Computed values

With r²SCAN, we obtain for ordered In0.25Ga0.5Al0.25P(11-20) (P3m1) (9.8 Å thin film) an ionization energy of 5.67 eV.
With GGA-PBEsol, we obtain for Li1 Rh1 S2 (P-3m1) a volume of 15.5 Å³ per atom.